Simulation summary

DFT (PBEsol) run on Ti2AlSn (space group I-4m2) (remark: without LO-TO splitting) finished: highest zone-center phonon = 317 cm-1
EAM (force field) run on rhombohedral Al5W (space group R32), uniaxial strain ε = +2.4% along [1-100] (remark: doubtful: it relaxed to a cell whose proportions differ from the given one's by over 8%) finished: volume = 17 Å³/atom
DFT (PBEsol) run on trigonal GeSi5C5Sn (space group P3m1), at p = 20 GPa finished: lowest optical phonon at the zone centre (negative if imaginary) = 42.42 cm⁻¹
r2SCAN+rVV10 run on tetragonal Sn2NiLaGe (space group I4mm) finished: formation energy = -0.6 eV/atom
hybrid DFT (HSE06) run on trigonal AgCuAu (space group P3m1) finished: formation energy = 0.0 eV/atom
DFT (LDA) run on Zn2SSe (space group P-4m2), at 1.5 GPa (remark: without LO-TO splitting) finished: highest zone-center phonon = 332 cm-1
LAK run on TiPtPd2 (space group Cmcm) (remark: doubtful: it includes the strain energy of another functional's geometry) finished: formation energy = -0.6 eV/atom
MACE-MPA-0 (machine-learned potential) run on Zr2VZn (space group P4/mmm) finished: formation energy = -0.1 eV/atom
DFT (LDA) run on rhombohedral Ga6InP5As2 (space group R3m) (remark: doubtful: the gap is so narrow that the bands may be inverted) finished: hole mass (harmonic mean over directions) = 0.172 m_e
DFT (PBEsol) run on monoclinic TiWNbC3 (space group Cm) (remark: doubtful) finished: resistivity at 300 K = 140 μΩ cm
DFT (PBEsol) run on Sn2Cd3SSe4 (space group R3m), on the lattice of Sn2Ge3SSe4 (remark: without LO-TO splitting) finished: highest zone-center phonon = 210 cm-1
HSE12s run on BaMg2Ag2 (space group I4/mmm) finished: density of states within about 0.2 eV of the Fermi level = 0.498 states/eV per atom
MACE-MPA-0 (machine-learned potential) run on tetragonal SnTaBa2O6 (space group P4/mmm) finished: volume = 15 Å³/atom
DFT (LDA) run on 3R-MoSe2 (space group R3m), +2.4% biaxial strain in the (0001) plane finished: energy relative to the unstrained cell = 14.93 meV/atom, mean in-plane stress, positive in tension = 5.111 GPa
DFT (r2SCAN) run on rhombohedral Co3IrNb2 (space group R-3m), keeping the Zr2IrCo3 lattice finished: mean distance to the nearest neighbour = 2.592 Å, mean distance from the Nb site to its 16 nearest neighbours = 2.932 Å
r2SCAN+SOC run on HfZrNi4B4 (space group Cmmm) finished: density of states within about 0.2 eV of the Fermi level = 0.512 states/eV per atom
DFT (r2SCAN) run on tetragonal gallium niobate (GaNbO4) (space group I41md) finished: formation energy = -2.5 eV/atom
DFT (PBEsol) run on trigonal BeSrSbH (space group P3m1) finished: elastic Debye temperature = 364.1 K
optB88-vdW run on monoclinic NbHf2Ag2PO10 (space group C2) finished: electron effective mass = 0.52 m_e
BLYP run on Ti6Ga2N (space group I4/mmm) (remark: doubtful: it includes the strain energy of another functional's geometry) finished: formation energy = -0.6 eV/atom
DFT (r2SCAN) run on tetragonal GaKTe2 (space group I-42d) finished: volume = 36 Å³/atom
DFT (PBEsol) run on MoPd3Se8 (space group R-3) finished: density = 7.578 g/cm³, mean distance to the nearest neighbour = 2.494 Å, lattice constant a = 8.691 Å, lattice constant c = 10.52 Å, mean distance from Pd to its 6 nearest neighbours = 2.573 Å, mean distance from Mo to its 6 nearest neighbours = 2.481 Å
hybrid DFT (HSE06) run on trigonal InZnRbBr6 (space group P312) finished: bulk modulus = 15 GPa
GAM run on NiAs-type IrSn (space group P63/mmc), at 1.5 GPa finished: theoretical band gap = 0.0 eV
WC run on hexagonal AlGa7 (space group P-6m2) finished: density of states within about 0.2 eV of the Fermi level = 0.385 states/eV per atom
hybrid DFT (HSE06) run on hexagonal CuAgLa2Si2 (space group P-6m2) finished: theoretical band gap = 0.0 eV
DFT (PBEsol) run on tetragonal CuScLaSi2 (space group I-4m2) finished: bulk modulus = 93 GPa
SG4 run on hexagonal Zn6CuZr2 (space group P6/mmm) finished: formation energy = -0.2 eV/atom
DFT (LDA) run on TaFeAuAl (space group F-43m) (remark: not the ground state) finished: magnetic moment = 0.3 μB/atom
DFT (PBEsol) run on HP-bismuth oxide (space group P31c) finished: lowest optical phonon at the zone centre (negative if imaginary) = 41.88 cm⁻¹
DFT (r2SCAN) run on tetragonal Zn2Au2Sr (space group I4/mmm) finished: formation energy = -0.6 eV/atom
DFT (PBEsol) run on orthorhombic IrNb5 (space group Cmmm) finished: volume = 17 Å³/atom